Crystal	Symmetry	Case	Method	¹³C Fermi contact term a [MHz]	b(¹³C) (where A∥ = a + 2b) [MHz]	Voronoi spin population of the atom [electrons]
4H-carborundum	-	fluorine–scandium complex (F$_\text{i}$–Sc$_\text{Si}$), 4H polytype, charge +1, spin 1/2, on the quasi-cubic site of Si, about Cs symmetry, nucleus: C with 3 Si at 1.82 to 1.85 Å and 1 Sc at 2.06 Å, 3.69 Å from the atom with the most spin, mean of 2 alike	PBEsol on HSE06 geometries	2.31	5.14	0.051
cubic carbon	Fd$\bar{3}$m, No. 227	magnesium–boron complex (Mg$_\text{C}$–B$_\text{C}$), charge +1, spin 1, about C3v symmetry, nucleus: C with 4 C at 1.50 to 1.56 Å, 1.5 Å from the atom with the most spin, mean of 6 alike	PBEsol on HSE06 geometries	-3.99	1.49	0.018